Formula  Space group  System  Theory  Result  experiment
gallium antimonate (GaSbO4)  C2/m, monoclinic  -  DFT (r2SCAN)  density 5.703 g/cm³; average nearest-neighbor distance 1.898 Å; a-axis lattice constant 12.40 Å; unit-cell edge length b 3.864 Å; lattice parameter c 6.502 Å; lattice angle β of the conventional cell 107.2 deg  GaSbO4 (tetragonal, P42/mnm): density 6.57 g/cm³ (powder, from lattice parameters, X-ray density)
indium tin bromide InSnBr3  C2/m, monoclinic  -  hybrid DFT (HSE06)  density 4.104 g/cm³; average nearest-neighbor distance 2.924 Å; unit-cell edge length b 4.403 Å; lattice parameter c 12.91 Å; lattice angle β of the conventional cell 111.6 deg; mean nearest-neighbour (NN) separation for bromine 2.911 Å  -
Li-Pt-In compound LiPtIn2  Fm-3m, cubic  -  DFT-PBEsol  density 10.39 g/cm³; average nearest-neighbor distance 2.820 Å; a-axis lattice constant 6.511 Å; avg. NN distance at the In site (8 neighbors) 2.820 Å  -
TlPbFCl2  P21/m, monoclinic  -  r2SCAN+rVV10  density 6.488 g/cm³; average nearest-neighbor distance 2.573 Å; a-axis lattice constant 7.712 Å; unit-cell edge length b 4.331 Å; lattice parameter c 7.954 Å; lattice angle β of the conventional cell 104.9 deg  -
calcium tin fluoride CaSnF6  P312, trigonal  -  DFT (r2SCAN)  density 3.713 g/cm³; average nearest-neighbor distance 2.009 Å; a-axis lattice constant 5.253 Å; lattice parameter c 5.105 Å; avg. NN distance at the Ca site (6 neighbors) 2.262 Å  -
magnesium mercury zinc selenide Mg2HgZn3Se6  P3m1, trigonal  -  DFT (r2SCAN)  density 5.092 g/cm³; average nearest-neighbor distance 2.499 Å; a-axis lattice constant 4.121 Å; lattice parameter c 20.38 Å; avg. NN distance at the Se site (4 neighbors) 2.534 Å  -
CsAcTeSe  R3m, rhombohedral  -  DFT (r2SCAN)  density 5.495 g/cm³; average nearest-neighbor distance 3.352 Å; a-axis lattice constant 4.737 Å; lattice parameter c 26.43 Å; avg. NN distance at the Te site (3 neighbors) 3.347 Å  -
nickel diselenide (NiSe2)  P-3m1, trigonal  -  r2SCAN+D3(BJ)  density 6.707 g/cm³; average nearest-neighbor distance 2.381 Å; a-axis lattice constant 3.542 Å; lattice parameter c 4.936 Å; avg. NN distance at the Se site (3 neighbors) 2.381 Å  NiSe2 (penroseite, Pa-3): density 6.7 g/cm³ (from X-ray cell)
Ba3Mg3Pd3Zn2Cd  Cm, monoclinic  -  DFT (r2SCAN)  density 5.340 g/cm³; average nearest-neighbor distance 2.810 Å; a-axis lattice constant 8.122 Å; unit-cell edge length b 14.07 Å; lattice parameter c 6.303 Å; lattice angle β of the conventional cell 115.3 deg  -
Mg-Zr-Ir-In compound MgZrIrIn  F-43m, cubic  [110] axis strained uniaxially by -3%  DFT (r2SCAN)  density 9.858 g/cm³; average nearest-neighbor distance 2.825 Å; minimum first-shell distance around Ir 2.819 Å; distance from iridium to the furthest atom in its first coordination sphere 2.881 Å; average transverse strain 1.135 %  -
YCu2Si  P63/mmc  -  DFT (r2SCAN)  density 6.132 g/cm³; average nearest-neighbor distance 2.540 Å; a-axis lattice constant 4.057 Å; lattice parameter c 9.274 Å; avg. NN distance at the Y site (14 neighbors) 3.074 Å  -
Ga2Al5As5P2  R3m, rhombohedral  -  DFT (r2SCAN)  density 3.810 g/cm³; average nearest-neighbor distance 2.417 Å; a-axis lattice constant 3.970 Å; lattice parameter c 68.10 Å; avg. NN distance at the P site (4 neighbors) 2.400 Å  -
In2Ge2Ga2Te3Se3  Amm2, orthorhombic  -  DFT-PBEsol  density 6.370 g/cm³; average nearest-neighbor distance 2.775 Å; a-axis lattice constant 5.777 Å; unit-cell edge length b 5.764 Å; lattice parameter c 17.75 Å; mean interatomic distance between tellurium and its 5 nearest neighbouring atoms 2.904 Å  -
Co-Ni-Pd compound CoNi2Pd  R-3m, rhombohedral  -  DFT (r2SCAN)  density 9.904 g/cm³; average nearest-neighbor distance 2.479 Å; a-axis lattice constant 2.571 Å; lattice parameter c 24.84 Å; avg. NN distance at the Pd site (12 neighbors) 2.610 Å  -
CdLu3N  Pm-3m  -  DFT-PBEsol  density 10.90 g/cm³; average nearest-neighbor distance 2.507 Å; a-axis lattice constant 4.630 Å; avg. NN distance at the Lu site (2 neighbors) 2.315 Å  -
Ni3Ag  Pm-3m  -  DFT (r2SCAN)  density 9.716 g/cm³; average nearest-neighbor distance 2.579 Å; a-axis lattice constant 3.647 Å; avg. NN distance at the Ag site (12 neighbors) 2.579 Å  -